{"formula": "gas-phase ion-pair formation e⁻ + RuCpCl(CO) → RuCpCl⁻ + CO⁺ + e⁻", "xc": "r2SCAN-D4//ωB97X-D3(BJ)", "remark": "not checked against measurements; a ground state's spin is unsure", "minimum energy thermochemically required for the reaction at 0 K [eV]": 14.87}
{"formula": "the gas-phase dissociative electron attachment e⁻ + SeCl(SH) → SeCl + SH⁻", "xc": "B2GP-PLYP-D3(BJ)//ωB97X-D3(BJ)", "remark": "not checked against measurements", "minimum energy thermochemically required for the reaction at 0 K [eV]": 0.15}
{"formula": "dissociative (e,2e) reaction of gas-phase OH yielding O⁺ and atomic H", "xc": "r2SCAN-D4//ωB97X-D3(BJ)", "remark": "not checked against measurements", "minimum energy thermochemically required for the reaction at 0 K [eV]": 18.12}
{"formula": "gas-phase EI fragmentation pathway V(O)H2 + e⁻ → VH2 + O⁺ + 2e⁻", "xc": "CCSD(T)//ωB97X-D3(BJ)", "remark": "not checked against measurements; some of this molecule's thresholds have a large triples correction", "minimum energy thermochemically required for the reaction at 0 K [eV]": 20.17}
{"formula": "gas-phase dissociative electron attachment e⁻ + TiCl3(OiPr) → TiCl3 + OiPr⁻", "xc": "B2GP-PLYP-D3(BJ)//ωB97X-D3(BJ)", "remark": "not checked against measurements", "minimum energy thermochemically required for the reaction at 0 K [eV]": 2.67}
{"formula": "dissociative electron attachment to gas-phase YBr2(NH2) yielding Br⁻ and YBr(NH2)", "xc": "CCSD(T)//ωB97X-D3(BJ)", "remark": "not checked against measurements", "minimum energy thermochemically required for the reaction at 0 K [eV]": 1.49}
{"formula": "gas-phase dissociative electron attachment e⁻ + Nb(NEt2)3 → Nb(NEt2)2 + NEt2⁻", "xc": "r2SCAN-D4//ωB97X-D3(BJ)", "remark": "not checked against measurements", "minimum energy thermochemically required for the reaction at 0 K [eV]": 2.40}
{"formula": "the gas-phase dissociative electron attachment e⁻ + GaH3(C2H4) → GaH2(C2H4)⁻ + H", "xc": "r2SCAN-D4//ωB97X-D3(BJ)", "remark": "not checked against measurements", "minimum energy thermochemically required for the reaction at 0 K [eV]": 1.63}
{"formula": "gas-phase dissociative electron attachment e⁻ + SiMe3(nPr) → SiMe3 + nPr⁻", "xc": "ωB97M-V//ωB97X-D3(BJ)", "remark": "not checked against measurements", "minimum energy thermochemically required for the reaction at 0 K [eV]": 3.94}
{"formula": "the gas-phase dissociative electron attachment e⁻ + NbF5(CO) → NbF5⁻ + CO", "xc": "ωB97M-V//ωB97X-D3(BJ)", "remark": "not checked against measurements", "minimum energy thermochemically required for the reaction at 0 K [eV]": -1.64}
{"formula": "gas-phase EI fragmentation pathway GaCl(AsH3) + e⁻ → Ga(AsH3) + Cl⁺ + 2e⁻", "xc": "PBE0-D3(BJ)//ωB97X-D3(BJ)", "remark": "not checked against measurements", "minimum energy thermochemically required for the reaction at 0 K [eV]": 17.60}
{"formula": "electron-impact fragmentation of MgClI gas into the cation MgCl⁺ and the atomic anion I⁻", "xc": "r2SCAN-D4//ωB97X-D3(BJ)", "remark": "not checked against measurements", "minimum energy thermochemically required for the reaction at 0 K [eV]": 8.13}
{"formula": "gas-phase electron-impact dissociative ionization e + TaOBr → TaO⁺ + Br + 2e", "xc": "CCSD(T)//ωB97X-D3(BJ)", "remark": "not checked against measurements; a ground state's spin is unsure", "minimum energy thermochemically required for the reaction at 0 K [eV]": 11.51}
{"formula": "dissociative electron attachment to gas-phase PO2F yielding F⁻ and PO2", "xc": "CCSD(T)//ωB97X-D3(BJ)", "remark": "not checked against measurements", "minimum energy thermochemically required for the reaction at 0 K [eV]": 1.80}
{"formula": "gas-phase DEA channel GeH2(OH)2 + e⁻ → GeH2(OH)⁻ + OH", "xc": "PBE0-D3(BJ)//ωB97X-D3(BJ)", "remark": "not checked against measurements", "minimum energy thermochemically required for the reaction at 0 K [eV]": 2.67}
{"formula": "the gas-phase dissociative ionization e⁻ + Mo(iPrCp)2H → Mo(iPrCp)H⁺ + iPrCp + 2 e⁻", "xc": "ωB97M-V//ωB97X-D3(BJ)", "remark": "not checked against measurements; a ground state's spin is unsure", "minimum energy thermochemically required for the reaction at 0 K [eV]": 11.08}